With r²SCAN, we obtain for a (11-20)-oriented surface of V4AuSiC2 (space group No. 187) (d_slab = 7.3 Å) a density of states N(E) averaged over approximately EF ± 0.2 eV of 0.769 states/eV per atom.

Calculations on Zn_In (site 1 of 2) in In2Al4N5As (space group No. 156) (substituted fraction x = 1/6) with PET-OMAD-S (machine-learned potential) yield a substitution energy of -0.58 eV.

With HSE12s, we obtain for a (100)-oriented surface of Co2Ge3O8 (space group No. 12) (d_slab = 14.3 Å) a largest single-site spin moment (m_max) of 2.712 μ_B.

Calculations on cubic inverse perovskite Ba3SnN with rev-vdW-DF2 yield a density of states N(E) averaged over approximately EF ± 0.4 eV of 1.153 states/eV per atom.

Calculations on Ga_In in Mg6LaIn2 (space group No. 123) (substituted fraction x = 1/8) with rMS-RPBEl (remark: doubtful: it includes the strain energy of another functional's geometry) yield a substitution energy of -0.15 eV.

Calculations on neutral V_Al (6-fold site) in Ru5Al6 (space group No. 12) (Al-rich limit, 33-atom supercell) with HSE06 (remark: doubtful: it includes the strain energy of another functional's geometry) yield a defect formation energy of 4.50 eV.

With mBEEF, we obtain for Mn substituting for Ge in GeS2 (space group I-42d) (1 in 10) a M_tot per cell of 3 μ_B and a largest single-site spin moment (m_max) of 3.238 μ_B.

With r2SCAN+SOC, we obtain for the (10-10) surface of beta-SrCN2 (space group R-3m) (5.7 Å film) an IP of 3.92 eV.

With AM05, we obtain for a (110)-oriented surface of ordered Ba0.5Ca0.5Au (space group No. 123) (d_slab = 10.6 Å) (remark: doubtful) a density of states N(E) averaged over approximately EF ± 0.2 eV of 0.638 states/eV per atom.

Calculations on a (11-20)-oriented surface of Sr2NiCuP2 (space group No. 187) (d_slab = 5.9 Å) with PBEsol+DMFT yield a maximum dynamically screened moment of a d shell in the paramagnetic state of 0.252 μ_B, a maximum short-time (τ = 0) d-shell moment of 0.973 μ_B and a quasiparticle mass enhancement factor m*/mb of 1.421.

With vdW-DF2, we obtain for IrSn2Pb2 (space group No. 30) a formation energy of 0.06 eV/atom.

With HSE06, we obtain for a neutral Zn-on-V antisite in VRu2Zn (space group Fm-3m) (32-atom cell) a density of states N(E) averaged over approximately EF ± 0.4 eV of 0.616 states/eV per atom.

With PBEsol, we obtain for Cl substituting for Te (site 4 of 4) in Hg3Zn5S4Te4 (space group Pm) (1 in 8) a substitution energy of 0.02 eV.

With HISS, we obtain for SrGd2Al2O7 (space group No. 139) a calculated largest energy gap near the Fermi level of 5.897 eV, a calculated energy gap between occupied and unoccupied states of 5.897 eV and a largest single-site spin moment (m_max) of 6.923 μ_B.

Calculations on a (11-20)-oriented surface of Nb3V4Sn2 (space group No. 164) (d_slab = 9.0 Å) with r²SCAN yield a mean nearest-neighbor separation of 2.596 Å, a vertical distance between the film's topmost and bottommost nuclei of 7.114 Å and a shortest interatomic distance of 2.460 Å.

Calculations on neutral C_N (site 1 of 4) in Zr3Nb2CN4 (space group No. 8) (supercell size: 30 atoms) with PBEsol yield a density of states N(E) averaged over approximately EF ± 0.4 eV of 0.345 states/eV per atom.

With rev-vdW-DF2, we obtain for CuAgN2C2O2 (space group No. 2) a theoretical density of 3.628 g cm⁻³, a mean nearest-neighbor separation of 1.418 Å, an average distance from Ag to its 2 nearest neighbors of 2.229 Å and an average distance from Cu to its 2 nearest neighbors of 1.883 Å.

Calculations on neutral V_Sb (next to 2 Sn and 2 Zn) in ZnGaSnSb3 (space group No. 44) (30-atom supercell, referenced to the pure elements) with MS-B86bl (remark: doubtful: it includes the strain energy of another functional's geometry) yield a defect formation energy of 1.00 eV.

Calculations on Zr_Sc (10-fold site) in Sc2RuZn4 (space group No. 129) (substituted fraction x = 1/8) with r²SCAN yield a density of states N(E) averaged over approximately EF ± 0.4 eV of 0.287 states/eV per atom.

With HSE06, we obtain for a (11-20)-cut slab of Y2CF2 (ca. 7 Å thick, in the ordered crystal's own setting, outermost Y sites occupied by Lu) an IP of 3.65 eV.

With HSE06, we obtain for neutral V_Sn (site 1 of 3) in La2AgAu3Sn4 (space group No. 115) (supercell size: 30 atoms) a density of states N(E) averaged over approximately EF ± 0.4 eV of 0.308 states/eV per atom.

Calculations on a (010)-oriented surface of Sn2Te5 (space group No. 12) (d_slab = 8.6 Å) with HSE06 yield a calculated minimum direct band gap of 1.256 eV.

With HISS, we obtain for a (110)-oriented surface of Fe2HfF8 (space group No. 121) (d_slab = 10.4 Å) an EA of 3.00 eV.

Calculations on the (001) surface of BaPd4Ge4 (space group I4/m) (7.2 Å film) with r²SCAN yield a density of states N(E) averaged over approximately EF ± 0.2 eV of 0.517 states/eV per atom.